First-principles data

Q: What does r2SCAN+rVV10 give for Cd3ZnSe4 (P-43m) (gap: HSE06, wavelength: 193, thickness: 500)?
A: The calculated Kane energy EP of the lowest direct interband transition is 10.61 eV.

Task: estimate the derived from AMSET without the carriers' screening of phonons (r2SCAN's bands fitted to HSE06's, with spin-orbit coupling), and from the phonons' Boltzmann equation (r2SCAN) result for Mg3ZnTe4 (I-42m) (temperature: 300).
Answer: ZT_max (p-type, T = 900 K, κph scaled from 300 K) 0.268

Q: What does r2SCAN give for changchengite (BiIrS)?
A: The shear modulus is 82 GPa and the Young's modulus is 205 GPa.

Q: What does HSE06 with spin-orbit coupling where it matters, over all directions give for Sr2Sb2O7 (Imma) (carriers: electrons)?
A: The electron effective mass m* is 0.34 m_e.

Q: What does Boltzmann equation in PET-MAD, on a structure that the potential relaxed and DFT didn't give for BaMg2Si2O7 (C2/c, #15) (temperature: 300)?
A: The average lattice thermal conductivity at 300 K from the Boltzmann transport equation with a machine-learned potential is 1.92 W/mK, the largest eigenvalue of the κl tensor at 300 K (MLIP + BTE) is 2.17 W/mK, the lattice thermal conductivity along the least conductive direction at 300 K (BTE, machine-learned potential) is 1.51 W/mK, the highest-to-lowest directional ratio of lattice thermal conductivity κl at 300 K obtained by solving the BTE with a machine learning potential (MLP) is 1.44, the MLIP-BTE average κ_lat at 300 K with no isotope scattering is 1.92 W/mK and the mean frequency-normalised phonon linewidth at 300 K from MLIP-based Boltzmann transport is 3.03 %.

Q: What does r2SCAN, with independent particles give for NaB6 (Pm-3m, #221)?
A: The film extinction coefficient at 365 nm is 0.07 and the n (film, λ = 365 nm) is 2.25.

Q: What does r2SCAN give for CaVO2 (I41/amd)?
A: The mass density is 4.38 g/cm^3, the E_hull (compound itself excluded from the hull) is 83 meV/atom and the energy of cohesion is 5.78 eV/atom.

Q: What does r2SCAN give for Ta2Au (Fmmm, #69)?
A: The mean atomic volume is 18 Å³ per atom.

Task: estimate the r2SCANh result for ordered ZnSe0.5S0.5 (P-4m2, #115).
Answer: electronic contribution to the dielectric constant 5.62, lowest Γ-point optical vibrational wavenumber 83 cm⁻¹ and highest zone-centre vibrational frequency including the LO shift 325 cm⁻¹

Q: What does spin-polarised G0W0@r2SCAN+U give for FeTiO3 (P-1, #2) (start: r²SCAN+U)?
A: The lowest empty d level relative to the conduction band minimum (G0W0 on top of r²SCAN+U) is 0.00 eV.

Q: What does strained cells' stresses (r2SCAN) give for orthorhombic CaZrO3?
A: The longitudinal modulus M passed to AMSET is 288 GPa.

Task: estimate the r2SCAN result for ZrMo2N (P4/nmm, #129).
Answer: magnetic moment per atom 0.0 μ_B/atom

Q: What does the Boltzmann equation for a metal (r2SCAN, scaled by Ziman's formula, with PBEsol's spin-orbit correction) give for Pd7Tl (Fm-3m, #225)?
A: The ρph(77 K) from Ziman's resistivity formula is 4.18 micro-ohm cm.

Q: What does r2SCAN+rVV10 give for InSbSe3 (P2_1/m, #11)?
A: The mass density is 5.84 g/cm^3, the E_hull (compound itself excluded from the hull) is 14 meV/atom and the energy of cohesion is 3.19 eV/atom.
As measured, InSbSe3 (α, orthorhombic) has a density of 6.07 g/cm³.

Q: What does r2SCAN give for HfTaPd6 (P4/mmm, #123)?
A: The mean atomic volume is 16 Å³ per atom.

Q: What does r2SCAN give for the antiperovskite Sr3SnO(110) surface?
A: The specific surface energy is 0.7 J m-2.

Q: What does r2SCAN, harmonic give for Pt6AuZn5 (Immm, #71)?
A: The highest frequency in the r²SCAN phonon dispersion is 217 cm⁻¹, the r2SCAN frequency of the softest cell-doubling mode (imaginary shown as negative) is 40 cm⁻¹, the edge wavenumber ratio ν_high/ν_low for the first gap in the r2SCAN lattice vibration spectrum (1 in the absence of a gap) is 1, the r2SCAN rms vibrational amplitude of Pt per Cartesian direction at 0 K is 0.03102 Å, the platinum mean force constant ⟨F⟩ calculated with r2SCAN is 149 N/m and the r2SCAN rms vibrational amplitude of Pt per Cartesian direction at 298 K is 0.075 Å.

Task: estimate the r2SCAN result for perovskite YScO3.
Answer: shear modulus 89 GPa and Young's modulus 230 GPa

Q: What does HSE06 give for MgZn2Se3 (Cmc2_1, #36)?
A: The calculated direct band gap is 2.93 eV.

Task: estimate the r2SCAN with independent particles and G0W0's gap, where absorption reaches 1 per μm result for wurtzite ZnS (P6_3mc, #186) (gap: G0W0, wavelength: 589, thickness: 500).
Answer: photon energy at α = 1 × 10⁴ cm⁻¹ 3.88 eV

Q: What does Boltzmann equation in r2SCAN give for K2Ca4Si8O21 (P-1, #2)?
A: The wave-like tunneling fraction of the lattice thermal conductivity at 300 K from the Boltzmann transport equation with r2SCAN is 45.69 %, the κL,max/κL,min at 300 K (r2SCAN, BTE) is 1.39, the lattice thermal conductivity along the least conductive direction at 300 K (r2SCAN) is 1.39 W/mK, the r2SCAN Boltzmann-equation mean phonon linewidth relative to frequency at 300 K is 5.07 % and the directionally averaged lattice thermal conductivity κL at 300 K from the r2SCAN phonon BTE is 1.62 W/mK.

Task: estimate the r2SCAN result for BeCdGe2As4 (I-4, #82).
Answer: K0 68 GPa

Q: What does r2SCAN give for ordered Mg0.2Zn0.8O (P3m1, #156)?
A: The mean atomic volume is 12 Å³ per atom.

Task: estimate the r2SCAN+rVV10 result for CdAlSbTe (Pmn2_1, #31).
Answer: shear modulus 21 GPa and Young's modulus 56 GPa